Relaxed structures from a DFT study of CH3 adsorbed on Si-terminated C54-TiSi2(111) precovered with 15.4 F per nm²

They can include metastable forms and reference structures, such as a clean host or a free molecule. Learned potentials proposed many of the starting structures, and made any amorphous part.

A slab (F21Si48Ti24), relaxed in rev-vdW-DF2 with the first 30 atoms held:
93
Lattice="11.8869 0 0 -3.2621 11.4608 0 0 0 22.5" pbc="T T F"
Si 0.07 2.651 6
Si 6.014 2.651 6
Si 2.945 6.471 6
Si 8.889 6.471 6
Si -0.123 10.292 6
Si 5.82 10.292 6
Si 3.042 1.896 6.934
Si 8.986 1.896 6.934
Si -0.026 5.716 6.934
Si 5.917 5.716 6.934
Si 2.849 9.536 6.934
Si 8.792 9.536 6.934
Ti 5.072 0.384 7.256
Ti 11.016 0.384 7.256
Ti 2.004 4.204 7.256
Ti 7.947 4.204 7.256
Ti -1.065 8.024 7.256
Ti 4.879 8.024 7.256
Ti -0.968 3.448 8.19
Ti 4.975 3.448 8.19
Ti 1.907 7.269 8.19
Ti 7.85 7.269 8.19
Ti -1.162 11.089 8.19
Ti 4.782 11.089 8.19
Si 1.062 1.936 8.512
Si 7.005 1.936 8.512
Si 3.937 5.757 8.512
Si 9.88 5.757 8.512
Si 0.868 9.577 8.512
Si 6.812 9.577 8.512
Si 3.993 1.169 9.441
Si 9.981 1.208 9.408
Si 0.955 5.004 9.432
Si 6.854 4.971 9.406
Si -2.087 8.849 9.421
Si 3.785 8.847 9.418
Si 5.689 7.289 9.611
Si 2.888 3.423 9.678
Si 8.854 3.464 9.711
Si -0.146 7.256 9.677
Si 2.708 11.095 9.669
Si 8.65 11.079 9.67
Si -0.058 2.629 10.723
Si 5.918 2.677 10.662
Si 2.822 6.473 10.731
Si 8.91 6.521 10.662
Si -0.264 10.287 10.731
Si 5.724 10.302 10.697
Ti 7.976 1.206 10.922
Ti 7.776 8.813 10.892
Ti -1.054 4.971 11.031
Ti 4.867 4.957 10.999
Ti 2.008 1.143 11.071
Ti 1.844 8.808 11.058
Si 6.806 6.579 11.682
Ti 4.944 0.321 11.884
Ti 10.82 0.367 11.858
Ti 1.842 4.149 11.893
Ti 7.73 4.156 11.935
Ti -1.192 8.035 11.869
Ti 4.728 7.969 11.936
Si 4.011 2.673 12.216
Si 0.821 6.47 12.224
Si 3.865 10.459 12.167
Si 9.836 2.687 12.272
Si -2.338 10.272 12.269
Si 6.72 1.69 13.161
F 4.979 5.144 13.337
F 1.995 1.186 13.378
Si 10.069 5.552 13.409
F 1.893 8.922 13.421
F 0.858 3.292 13.596
F 6.74 3.345 13.604
F 3.705 7.124 13.564
Si 0.277 9.317 13.649
F 0.703 10.987 13.586
Si 0.401 1.632 13.656
F 8.446 5.212 13.732
Si 3.352 5.426 13.665
F -2 7.223 13.688
F 6.62 11.067 13.839
F 9.777 2.793 13.939
F 3.972 2.854 13.874
F 0.987 6.592 13.891
F 5.82 8.655 13.876
F -2.336 10.352 13.941
Si 5.238 10.193 14.05
F 7.365 1.185 14.568
F -1.149 5.143 14.793
F 0.235 1.47 15.229
F 3.264 5.304 15.249
F 0.09 9.158 15.221
F 4.89 10.255 15.588

A slab (F21Si48Ti24), relaxed in rev-vdW-DF2 with the first 30 atoms held:
93
Lattice="11.8869 0 0 -3.2621 11.4608 0 0 0 22.5" pbc="T T F"
Si 0.07 2.651 6
Si 6.014 2.651 6
Si 2.945 6.471 6
Si 8.889 6.471 6
Si -0.123 10.292 6
Si 5.82 10.292 6
Si 3.042 1.896 6.934
Si 8.986 1.896 6.934
Si -0.026 5.716 6.934
Si 5.917 5.716 6.934
Si 2.849 9.536 6.934
Si 8.792 9.536 6.934
Ti 5.072 0.384 7.256
Ti 11.016 0.384 7.256
Ti 2.004 4.204 7.256
Ti 7.947 4.204 7.256
Ti -1.065 8.024 7.256
Ti 4.879 8.024 7.256
Ti -0.968 3.448 8.19
Ti 4.975 3.448 8.19
Ti 1.907 7.269 8.19
Ti 7.85 7.269 8.19
Ti -1.162 11.089 8.19
Ti 4.782 11.089 8.19
Si 1.062 1.936 8.512
Si 7.005 1.936 8.512
Si 3.937 5.757 8.512
Si 9.88 5.757 8.512
Si 0.868 9.577 8.512
Si 6.812 9.577 8.512
Si 3.964 1.151 9.435
Si 9.971 1.214 9.427
Si 0.934 5.016 9.425
Si 6.852 4.95 9.407
Si -2.049 8.859 9.426
Si 3.764 8.882 9.395
Si 2.868 3.461 9.644
Si 5.64 7.333 9.559
Si -0.123 7.261 9.672
Si 2.709 11.135 9.717
Si 8.655 11.077 9.664
Si 8.844 3.474 9.754
Si 8.983 6.599 10.641
Si -0.047 2.647 10.736
Si 5.946 2.592 10.65
Si 2.885 6.465 10.68
Si 5.748 10.316 10.712
Si -0.212 10.275 10.799
Ti 7.814 8.866 10.891
Ti 1.949 1.084 11.019
Ti 7.976 1.189 11.022
Ti 4.906 4.908 11.028
Ti -1.089 4.964 11.005
Ti 1.867 8.785 11.049
Si 6.849 6.639 11.5
Si 3.851 2.665 11.824
Ti 10.889 0.364 11.859
Ti 1.854 4.173 11.911
Ti 4.746 7.919 11.938
Ti -1.094 8 11.9
Ti 4.92 0.31 11.976
Ti 7.641 4.215 11.991
Si 0.839 6.434 12.031
Si 3.899 10.399 12.189
Si 9.855 2.705 12.262
Si -2.266 10.264 12.276
F 5.808 4.654 12.824
Si 7.289 1.56 13.41
Si 10.055 5.617 13.384
F 2.108 1.195 13.542
F 0.868 3.268 13.612
F 4.009 6.789 13.561
F 2.009 8.71 13.562
Si 0.499 1.589 13.688
F -2.016 7.282 13.683
Si 0.396 9.129 13.71
F 0.76 10.798 13.653
F 5.674 1.256 13.803
F 8.446 5.312 13.751
F 5.906 8.516 13.783
F 6.736 10.884 13.834
F 9.967 2.827 13.926
F 7.302 3.122 13.933
Si 2.929 5.489 13.937
F -2.182 10.268 13.941
Si 5.33 10.055 14.06
F 7.962 0.868 14.721
F -1.06 5.239 14.726
F 3.876 4.601 14.877
F 1.992 6.253 14.995
F 0.225 1.429 15.248
F 0.131 8.939 15.268
F 5.027 9.944 15.607

A slab (CF21H3Si48Ti24), relaxed in rev-vdW-DF2 with the first 30 atoms held:
97
Lattice="11.8869 0 0 -3.2621 11.4608 0 0 0 22.5" pbc="T T F"
Si 0.07 2.651 6
Si 6.014 2.651 6
Si 2.945 6.471 6
Si 8.889 6.471 6
Si -0.123 10.292 6
Si 5.82 10.292 6
Si 3.042 1.896 6.934
Si 8.986 1.896 6.934
Si -0.026 5.716 6.934
Si 5.917 5.716 6.934
Si 2.849 9.536 6.934
Si 8.792 9.536 6.934
Ti 5.072 0.384 7.256
Ti 11.016 0.384 7.256
Ti 2.004 4.204 7.256
Ti 7.947 4.204 7.256
Ti -1.065 8.024 7.256
Ti 4.879 8.024 7.256
Ti -0.968 3.448 8.19
Ti 4.975 3.448 8.19
Ti 1.907 7.269 8.19
Ti 7.85 7.269 8.19
Ti -1.162 11.089 8.19
Ti 4.782 11.089 8.19
Si 1.062 1.936 8.512
Si 7.005 1.936 8.512
Si 3.937 5.757 8.512
Si 9.88 5.757 8.512
Si 0.868 9.577 8.512
Si 6.812 9.577 8.512
Si 4.004 1.163 9.399
Si 9.946 1.195 9.414
Si 0.947 5.046 9.408
Si 6.906 5.017 9.413
Si -2.154 8.808 9.427
Si 3.834 8.858 9.408
Si 2.838 3.454 9.608
Si 5.766 7.27 9.649
Si 8.849 3.468 9.68
Si -0.163 7.296 9.699
Si 2.724 11.111 9.716
Si 8.611 11.093 9.681
Si -0.001 2.691 10.74
Si 6.013 2.688 10.666
Si 2.849 6.47 10.68
Si -0.167 10.303 10.718
Si 5.725 10.306 10.722
Si 8.752 6.473 10.785
Ti 1.99 1.147 10.926
Ti 4.888 4.961 10.888
Ti 7.973 1.193 11.034
Ti -1.039 5.031 10.991
Ti 1.851 8.83 10.99
Ti 7.773 8.802 11.048
Si 3.898 2.69 11.714
Ti 4.673 8.009 11.837
Ti 4.876 0.361 11.943
Ti 1.898 4.164 11.911
Ti 7.759 4.162 11.928
Ti 10.806 0.327 11.967
Ti -1.205 7.94 11.953
Si -2.135 10.417 12.041
Si 9.919 2.784 12.1
Si 6.66 6.496 12.141
Si 1.017 6.571 12.186
Si 3.77 10.377 12.216
F 7.796 8.803 13.331
Si 1.445 1.57 13.354
Si 7.188 1.73 13.428
Si 10.215 5.448 13.396
Si 1.193 9.246 13.359
F 1.103 3.224 13.647
F 6.802 3.382 13.638
Si 6.183 9.186 13.629
F 6.588 10.861 13.606
F 10.12 2.74 13.742
F 9.776 7.067 13.67
F -2.006 10.334 13.687
F 0.821 10.849 13.708
F -0.06 1.018 13.826
F 5.601 1.291 13.78
F 3.106 4.778 13.796
F 8.723 4.875 13.844
F 6.759 6.451 13.795
F 3.798 7.162 13.754
F -0.28 8.621 13.844
F 3.868 10.537 13.89
Si 2.429 6.271 14.106
F 2.33 1.324 14.664
F -0.789 5.217 14.72
F 1.985 8.861 14.718
F 7.901 1.47 14.829
F 6.052 8.981 15.205
C 2.084 6.241 15.919
H 1.812 5.214 16.201
H 1.266 6.918 16.189
H 2.993 6.542 16.463

A slab (CF21H3Si48Ti24), relaxed in rev-vdW-DF2 with the first 30 atoms held:
97
Lattice="11.8869 0 0 -3.2621 11.4608 0 0 0 22.5" pbc="T T F"
Si 0.07 2.651 6
Si 6.014 2.651 6
Si 2.945 6.471 6
Si 8.889 6.471 6
Si -0.123 10.292 6
Si 5.82 10.292 6
Si 3.042 1.896 6.934
Si 8.986 1.896 6.934
Si -0.026 5.716 6.934
Si 5.917 5.716 6.934
Si 2.849 9.536 6.934
Si 8.792 9.536 6.934
Ti 5.072 0.384 7.256
Ti 11.016 0.384 7.256
Ti 2.004 4.204 7.256
Ti 7.947 4.204 7.256
Ti -1.065 8.024 7.256
Ti 4.879 8.024 7.256
Ti -0.968 3.448 8.19
Ti 4.975 3.448 8.19
Ti 1.907 7.269 8.19
Ti 7.85 7.269 8.19
Ti -1.162 11.089 8.19
Ti 4.782 11.089 8.19
Si 1.062 1.936 8.512
Si 7.005 1.936 8.512
Si 3.937 5.757 8.512
Si 9.88 5.757 8.512
Si 0.868 9.577 8.512
Si 6.812 9.577 8.512
Si 4.014 1.207 9.395
Si 9.965 1.175 9.407
Si 0.954 5.02 9.392
Si 6.884 5.01 9.409
Si -2.111 8.837 9.427
Si 3.794 8.825 9.415
Si 2.883 3.447 9.638
Si 8.819 3.462 9.671
Si -0.16 7.263 9.657
Si 5.748 7.288 9.671
Si 2.663 11.101 9.669
Si 8.653 11.091 9.699
Si -0.025 2.649 10.735
Si 5.915 2.661 10.701
Si 2.83 6.471 10.713
Si -0.189 10.312 10.708
Si 5.747 10.322 10.727
Si 8.791 6.467 10.772
Ti 7.975 1.198 10.899
Ti 4.873 4.987 10.899
Ti 2.034 1.182 10.975
Ti -1.036 4.99 10.975
Ti 1.849 8.807 11.024
Ti 7.772 8.817 10.999
Ti 1.825 4.132 11.876
Ti 7.717 4.142 11.934
Ti -1.17 7.993 11.873
Ti 4.644 7.985 11.917
Ti 10.837 0.334 11.957
Ti 4.856 0.367 11.955
Si 3.974 2.798 12.098
Si 9.861 2.76 12.098
Si 6.757 6.559 12.078
Si 3.777 10.488 12.083
Si 0.868 6.489 12.152
Si -2.159 10.347 12.162
Si 1.429 1.643 13.372
Si 10.229 5.469 13.365
Si 7.107 9.2 13.409
F 1.041 3.292 13.635
F 1.885 8.891 13.565
F 0.624 10.912 13.587
F 9.835 2.59 13.746
F 6.687 3.419 13.698
F 6.721 6.4 13.733
F -1.972 7.104 13.702
F 3.708 7.112 13.7
Si 0.237 9.241 13.665
F 4.028 10.7 13.689
F 6.804 10.849 13.7
F -0.074 1.123 13.84
F 8.711 4.925 13.801
F 5.535 8.717 13.759
F -2.014 10.427 13.848
Si 2.272 6.356 14.049
F 5.693 1.132 14.072
Si 5.215 2.704 14.083
F 2.88 4.868 14.269
F 2.298 1.441 14.713
F -0.804 5.124 14.682
F 7.824 8.807 14.776
F -0.005 9.082 15.235
F 1.902 6.845 15.509
C 4.901 3.22 15.823
H 4.948 4.314 15.906
H 3.915 2.875 16.16
H 5.682 2.777 16.46

A slab (CF21H3Si48Ti24), relaxed in rev-vdW-DF2 with the first 30 atoms held:
97
Lattice="11.8869 0 0 -3.2621 11.4608 0 0 0 22.5" pbc="T T F"
Si 0.07 2.651 6
Si 6.014 2.651 6
Si 2.945 6.471 6
Si 8.889 6.471 6
Si -0.123 10.292 6
Si 5.82 10.292 6
Si 3.042 1.896 6.934
Si 8.986 1.896 6.934
Si -0.026 5.716 6.934
Si 5.917 5.716 6.934
Si 2.849 9.536 6.934
Si 8.792 9.536 6.934
Ti 5.072 0.384 7.256
Ti 11.016 0.384 7.256
Ti 2.004 4.204 7.256
Ti 7.947 4.204 7.256
Ti -1.065 8.024 7.256
Ti 4.879 8.024 7.256
Ti -0.968 3.448 8.19
Ti 4.975 3.448 8.19
Ti 1.907 7.269 8.19
Ti 7.85 7.269 8.19
Ti -1.162 11.089 8.19
Ti 4.782 11.089 8.19
Si 1.062 1.936 8.512
Si 7.005 1.936 8.512
Si 3.937 5.757 8.512
Si 9.88 5.757 8.512
Si 0.868 9.577 8.512
Si 6.812 9.577 8.512
Si 3.983 1.146 9.411
Si 9.942 1.204 9.4
Si 6.897 5.024 9.411
Si 0.946 5.06 9.399
Si -2.154 8.804 9.431
Si 3.835 8.858 9.415
Si 2.831 3.464 9.595
Si 8.83 3.481 9.639
Si -0.167 7.302 9.71
Si 5.777 7.279 9.652
Si 2.723 11.109 9.718
Si 8.606 11.097 9.687
Si 0.036 2.705 10.676
Si 6.024 2.695 10.663
Si 2.86 6.489 10.676
Si -0.192 10.302 10.749
Si 5.757 10.31 10.739
Si 8.763 6.444 10.797
Ti 4.884 4.958 10.889
Ti 1.975 1.144 10.989
Ti 7.958 1.182 10.998
Ti -1.026 5.013 10.991
Ti 1.847 8.842 11.002
Ti 7.78 8.764 11.045
Si 3.899 2.673 11.673
Ti 4.713 8.013 11.838
Si 9.923 2.761 11.924
Ti 7.793 4.125 11.93
Ti 1.91 4.181 11.893
Ti 4.886 0.347 11.956
Ti 10.809 0.374 11.961
Ti -1.22 7.913 11.983
Si 6.673 6.465 12.141
Si -2.189 10.416 12.059
Si 1.032 6.581 12.188
Si 3.797 10.376 12.227
F 7.847 8.709 13.335
Si 7.216 1.732 13.393
F 10.455 1.988 13.373
Si 10.298 5.347 13.41
Si 1.177 9.241 13.373
Si 1.681 1.649 13.57
F 1.197 3.306 13.646
F 6.777 3.37 13.616
Si 6.255 9.168 13.629
F 6.721 10.827 13.63
F 3.228 4.817 13.733
F 9.814 6.939 13.72
F -2.063 10.297 13.697
F 0.801 10.84 13.727
F 5.662 1.237 13.787
F 6.904 6.294 13.771
F 3.822 7.215 13.751
F 8.878 4.637 13.907
F -0.299 8.609 13.856
F 3.935 10.521 13.899
Si 2.487 6.266 14.082
F 3.001 1.762 14.495
F 0.6 1.116 14.631
F -0.669 5.099 14.708
F 1.972 8.861 14.731
F 8.002 1.514 14.763
F 6.108 8.94 15.201
C 2.15 6.189 15.894
H 1.841 5.163 16.142
H 1.362 6.887 16.197
H 3.075 6.433 16.439

A slab (CF21H3Si48Ti24), relaxed in rev-vdW-DF2 with the first 30 atoms held:
97
Lattice="11.8869 0 0 -3.2621 11.4608 0 0 0 22.5" pbc="T T F"
Si 0.07 2.651 6
Si 6.014 2.651 6
Si 2.945 6.471 6
Si 8.889 6.471 6
Si -0.123 10.292 6
Si 5.82 10.292 6
Si 3.042 1.896 6.934
Si 8.986 1.896 6.934
Si -0.026 5.716 6.934
Si 5.917 5.716 6.934
Si 2.849 9.536 6.934
Si 8.792 9.536 6.934
Ti 5.072 0.384 7.256
Ti 11.016 0.384 7.256
Ti 2.004 4.204 7.256
Ti 7.947 4.204 7.256
Ti -1.065 8.024 7.256
Ti 4.879 8.024 7.256
Ti -0.968 3.448 8.19
Ti 4.975 3.448 8.19
Ti 1.907 7.269 8.19
Ti 7.85 7.269 8.19
Ti -1.162 11.089 8.19
Ti 4.782 11.089 8.19
Si 1.062 1.936 8.512
Si 7.005 1.936 8.512
Si 3.937 5.757 8.512
Si 9.88 5.757 8.512
Si 0.868 9.577 8.512
Si 6.812 9.577 8.512
Si 4.013 1.204 9.4
Si 9.968 1.175 9.408
Si 0.948 5.021 9.409
Si 6.868 5.006 9.408
Si -2.107 8.834 9.429
Si 3.798 8.833 9.401
Si 2.892 3.441 9.665
Si 8.803 3.456 9.666
Si -0.168 7.258 9.654
Si 5.749 7.297 9.671
Si 2.662 11.098 9.656
Si 8.662 11.099 9.71
Si 2.863 6.496 10.645
Si 5.891 2.658 10.716
Si -0.18 10.296 10.721
Si 5.787 10.339 10.728
Si 0.017 2.661 10.783
Si 8.778 6.459 10.755
Ti 7.962 1.194 10.884
Ti -1.094 4.953 10.933
Ti 4.86 4.982 10.92
Ti 2.049 1.162 10.989
Ti 1.866 8.797 11.023
Ti 7.783 8.812 11
Ti 4.874 0.343 11.948
Ti 7.705 4.129 11.946
Ti 1.897 4.244 11.875
Ti -1.18 7.952 11.901
Ti 4.661 7.98 11.925
Ti 10.87 0.334 11.983
Si 0.807 6.459 11.973
Si 3.811 10.476 12.043
Si 9.849 2.725 12.055
Si 6.772 6.562 12.069
Si 3.954 2.786 12.178
Si -2.131 10.346 12.172
Si 1.49 1.667 13.389
Si 10.231 5.399 13.351
F 1.962 8.739 13.368
Si 7.145 9.185 13.425
F 3.823 7.018 13.559
Si 0.346 9.114 13.646
F 0.731 10.789 13.599
F 9.796 2.491 13.697
F 1.178 3.311 13.71
F 6.638 3.44 13.743
F 6.79 6.408 13.718
F -1.95 7.037 13.705
F 4.035 10.589 13.662
F 6.853 10.838 13.719
F 5.814 1.059 13.842
F 8.707 4.862 13.787
Si 2.924 5.606 13.843
F 5.584 8.697 13.78
F -1.961 10.379 13.846
F -0.018 1.152 13.856
Si 5.243 2.595 14.153
F 2.364 1.376 14.714
F 4.1 4.865 14.711
F -0.817 5.01 14.652
F 7.879 8.794 14.783
F 1.98 6.133 15.031
F 0.218 8.916 15.223
C 5.108 2.626 15.995
H 4.07 2.464 16.312
H 5.735 1.813 16.39
H 5.453 3.59 16.389

A slab (F21Si48Ti24), relaxed in rev-vdW-DF2 with the first 30 atoms held:
93
Lattice="11.8869 0 0 -3.2621 11.4608 0 0 0 22.5" pbc="T T F"
Si 0.07 2.651 6
Si 6.014 2.651 6
Si 2.945 6.471 6
Si 8.889 6.471 6
Si -0.123 10.292 6
Si 5.82 10.292 6
Si 3.042 1.896 6.934
Si 8.986 1.896 6.934
Si -0.026 5.716 6.934
Si 5.917 5.716 6.934
Si 2.849 9.536 6.934
Si 8.792 9.536 6.934
Ti 5.072 0.384 7.256
Ti 11.016 0.384 7.256
Ti 2.004 4.204 7.256
Ti 7.947 4.204 7.256
Ti -1.065 8.024 7.256
Ti 4.879 8.024 7.256
Ti -0.968 3.448 8.19
Ti 4.975 3.448 8.19
Ti 1.907 7.269 8.19
Ti 7.85 7.269 8.19
Ti -1.162 11.089 8.19
Ti 4.782 11.089 8.19
Si 1.062 1.936 8.512
Si 7.005 1.936 8.512
Si 3.937 5.757 8.512
Si 9.88 5.757 8.512
Si 0.868 9.577 8.512
Si 6.812 9.577 8.512
Si 3.999 1.137 9.396
Si 9.946 1.198 9.413
Si 6.902 5.018 9.41
Si 0.931 5.066 9.413
Si -2.153 8.804 9.426
Si 3.829 8.856 9.404
Si 2.813 3.482 9.595
Si 5.763 7.276 9.648
Si 8.852 3.471 9.678
Si -0.158 7.294 9.713
Si 2.727 11.109 9.72
Si 8.607 11.091 9.681
Si 6.035 2.699 10.659
Si 2.863 6.474 10.653
Si -0.162 10.283 10.723
Si 5.737 10.313 10.722
Si 0.02 2.706 10.758
Si 8.762 6.477 10.782
Ti 1.984 1.124 10.918
Ti 4.886 4.954 10.888
Ti 7.972 1.191 11.032
Ti -1.062 5.016 10.977
Ti 1.858 8.815 11
Ti 7.773 8.801 11.046
Si 3.889 2.645 11.62
Ti 1.947 4.211 11.927
Ti 7.77 4.163 11.925
Ti 4.671 7.998 11.854
Ti 4.874 0.329 11.957
Ti 10.823 0.323 11.977
Ti -1.197 7.925 11.97
Si -2.13 10.405 12.033
Si 9.921 2.767 12.089
Si 0.994 6.534 12.123
Si 6.683 6.499 12.118
Si 3.784 10.378 12.207
Si 1.468 1.569 13.35
F 7.801 8.8 13.325
Si 7.169 1.739 13.422
Si 10.222 5.428 13.398
Si 1.236 9.19 13.399
F 1.125 3.212 13.646
F 6.781 3.39 13.625
F 3.864 7.069 13.623
Si 6.192 9.188 13.64
F 6.598 10.862 13.611
F 10.124 2.696 13.729
F 3.216 4.678 13.685
F 9.783 7.046 13.676
F -1.977 10.286 13.672
F 0.861 10.8 13.724
F -0.024 0.995 13.837
F 5.575 1.302 13.764
F 8.725 4.852 13.837
F 6.769 6.45 13.771
F -0.243 8.573 13.863
F 3.873 10.542 13.88
Si 2.539 6.157 14.27
F 2.383 1.309 14.634
F -0.781 5.176 14.709
F 2.035 8.816 14.748
F 7.872 1.48 14.825
F 6.071 8.981 15.213
